DFT results

| compound | space group | case | functional | remark | result |
|---|---|---|---|---|---|
| Os2Al3 | I4/mmm | free-standing 0.99 nm diameter [110] nanowire, 25 atoms per repeat, as Al15Os10, 300 K, current along the wire | PBEsol + non-self-consistent spin-orbit coupling on rescaled r2SCAN geometries | not checked against measurements; partly reconstructed from the ideal cut; functionals differ widely on its moments | ballistic conductance 3.82 G₀; Sharvin conductance per unit cross section G_Sh/A 0.381 ×10¹⁵ S/m²; ballistic conductance per unit area normalised by its bulk value 0.687; ratio of electrical conductivity to that of the bulk for a common constant relaxation time 0.312 |
| ZrAl3 | I4/mmm | freestanding 1.36-nm-diameter nanowire oriented along the [110] direction, D0₂₃ structure, repeat unit Al36Zr12 (48 atoms), 300 K, transport along the nanowire axis | RPBE on rescaled r2SCAN geometries | not checked against measurements; functionals differ widely on its moments; its moments gain little, and may vanish with more k-points | ballistic Landauer conductance at μ − E_F = -0.2 eV 4.98 G₀; ballistic Landauer conductance at μ − E_F = -0.1 eV 4.54 G₀; ballistic Landauer conductance at μ − E_F = +0.1 eV 6.29 G₀; ballistic Landauer conductance at μ − E_F = +0.2 eV 5.16 G₀ |
| Re | P63/mmc | freestanding 1.25-nm-diameter nanowire oriented along the [0001] direction, temperature 300 K, axial current flow, 37 atoms in the 1D unit cell | PBEsol on rescaled r2SCAN geometries | not checked against measurements | ballistic conductance 12.1 G₀; Sharvin conductance per unit cross section G_Sh/A 0.775 ×10¹⁵ S/m²; ballistic conductance per unit area normalised by its bulk value 0.505; ratio of electrical conductivity to that of the bulk for a common constant relaxation time 0.280 |
| TiAl | P4/mmm | free-standing 1.14 nm diameter [110] nanowire, indices of the four-atom cell, 18 atoms per repeat, as Al9Ti9, 300 K, current along the wire | PBEsol on rescaled r2SCAN geometries | not checked against measurements | ballistic conductance 7.78 G₀; Sharvin conductance per unit cross section G_Sh/A 0.593 ×10¹⁵ S/m²; ballistic conductance per unit area normalised by its bulk value 0.668; ratio of electrical conductivity to that of the bulk for a common constant relaxation time 0.384; relative contribution of the majority spin channel to the total ballistic conductance 49 % |
| RuSi | Pm-3m | freestanding 0.87-nm-diameter nanowire oriented along the [111] direction, periodic Ru12Si12 cell of 24 atoms, current parallel to the wire, at 300 K | PBEsol + non-self-consistent spin-orbit coupling on rescaled r2SCAN geometries | not checked against measurements | ballistic Landauer conductance at μ − E_F = -0.2 eV 5.23 G₀; ballistic Landauer conductance at μ − E_F = -0.1 eV 6.35 G₀; ballistic Landauer conductance at μ − E_F = +0.1 eV 6.54 G₀; ballistic Landauer conductance at μ − E_F = +0.2 eV 5.60 G₀ |
| IrAl3 | P63/mmc | freestanding 0.95-nm-diameter nanowire oriented along the [2-1-10] direction, periodic Al15Ir5 cell of 20 atoms, current parallel to the wire, at 300 K | RPBE on rescaled r2SCAN geometries | not checked against measurements | ballistic Landauer conductance at μ − E_F = -0.2 eV 3.63 G₀; ballistic Landauer conductance at μ − E_F = -0.1 eV 4.36 G₀; ballistic Landauer conductance at μ − E_F = +0.1 eV 2.79 G₀; ballistic Landauer conductance at μ − E_F = +0.2 eV 3.06 G₀ |
| OsSi | Pm-3m | freestanding 0.97-nm-diameter nanowire oriented along the [110] direction, periodic Os12Si12 cell of 24 atoms, current parallel to the wire, at 300 K | PBEsol + non-self-consistent spin-orbit coupling on rescaled r2SCAN geometries | not checked against measurements | ballistic conductance 6.80 G₀; Sharvin conductance per unit cross section G_Sh/A 0.719 ×10¹⁵ S/m²; ballistic conductance per unit area normalised by its bulk value 2.10; ratio of electrical conductivity to that of the bulk for a common constant relaxation time 0.983 |
| Al3Pt2 | P-3m1 | freestanding 0.97-nm-diameter nanowire oriented along the [0001] direction, periodic Al14Pt10 cell of 24 atoms, current parallel to the wire, at 300 K | PBEsol on rescaled r2SCAN geometries | not checked against measurements | ballistic Landauer conductance at μ − E_F = -0.2 eV 5.95 G₀; ballistic Landauer conductance at μ − E_F = -0.1 eV 5.87 G₀; ballistic Landauer conductance at μ − E_F = +0.1 eV 4.37 G₀; ballistic Landauer conductance at μ − E_F = +0.2 eV 4.49 G₀ |